Mn-Mo compound MnMo₇ [P4/mmm], +1.6% biaxial strain in (100), no Poisson relaxation by DFT (LDA) -> density of states within about 0.2 eV of the Fermi energy 0.927 states/eV per atom, near-E_F spin polarization 22.95 %, maximum site-projected spin moment 0.976 Bohr magnetons
Ru-Ir-Ni-Al compound RuIrNi₃Al₅ [P4mm], biaxially strained by +1% in the (001) plane by DFT-r2SCAN -> density of states within about 0.2 eV of the Fermi energy 0.400 states/eV per atom, avg. in-plane stress (+ = tension) 1.787 GPa
ordered GaAs₀.₄Sb₀.₆ [R3m] by DFT-r2SCAN -> density of states within about 0.2 eV of the Fermi energy 0.023 states/eV per atom
MoTaS₄ (molybdenum tantalum sulfide) [P6̄m2], in the MoReS₄ lattice by rev-vdW-DF2 -> density of states within about 0.2 eV of the Fermi energy 0.403 states/eV per atom
MnCoN₂ (manganese cobalt nitride) [I4̄2d] by AM05 -> density of states within about 0.2 eV of the Fermi energy 0.729 states/eV per atom
MoCrGaC (molybdenum chromium gallium carbide) [P3̄m1] by r²SCAN+rVV10 -> density of states within about 0.2 eV of the Fermi energy 0.682 states/eV per atom
Pd-Fe compound PdFe [Pm3̄m] by DFT (LDA) (remark: not the ground state) -> density of states within about 0.2 eV of the Fermi energy 1.495 states/eV per atom, ⟨v_F⟩ 2.656 10⁵ m/s, near-E_F spin polarization -87.20 %, maximum site-projected spin moment 3.032 Bohr magnetons [expt.: PdFe (CuAu (L1_0) type, ordered, P4/mmm): ordered moment 2.9 μB (for Fe, extrapolated to 0 K, neutron diffraction and magnetization)]
NbW2S3Te2Se [Cm] by DFT (LDA) -> density of states within about 0.2 eV of the Fermi energy 0.365 states/eV per atom
Sc4Ge2N [I4/mmm] by DFT-r2SCAN -> density of states within about 0.2 eV of the Fermi energy 0.836 states/eV per atom
YRu₃AlP (yttrium ruthenium aluminum phosphide) [P6̄m2] by HSEsol (remark: doubtful) -> density of states within about 0.2 eV of the Fermi energy 0.646 states/eV per atom
Zr-Pd-Pt-Tl compound ZrPdPtTl [F4̄3m] by DFT-r2SCAN -> density of states within about 0.2 eV of the Fermi energy 0.597 states/eV per atom, ⟨v_F⟩ 4.848 10⁵ m/s
Mn-Zn-Sn compound Mn₆ZnSn [P6̄m2] by DFT-HSE06 (remark: not the ground state) -> density of states within about 0.2 eV of the Fermi energy 0.485 states/eV per atom, near-E_F spin polarization -38.60 %, maximum site-projected spin moment 3.558 Bohr magnetons
NbPd₅Si (niobium palladium silicide) [P4/mmm] by LDA (VWN) -> density of states within about 0.2 eV of the Fermi energy 0.849 states/eV per atom
Cd-Ni compound Cd₆Ni [R3̄] by PBEsol+SOC -> density of states within about 0.2 eV of the Fermi energy 0.327 states/eV per atom
InGaBi2 [C2/m], +2.4% biaxial strain in the (001) plane, other dimensions held by DFT-PBEsol -> density of states within about 0.2 eV of the Fermi energy 0.481 states/eV per atom, elastic strain energy 9.504 meV atom⁻¹, avg. in-plane stress (+ = tension) 2.262 GPa
NbS₂ (niobium(IV) sulfide) [P6̄m2], under an applied pressure of 2 GPa by TM -> density of states within about 0.2 eV of the Fermi energy 0.887 states/eV per atom, ⟨v_F⟩ 2.453 10⁵ m/s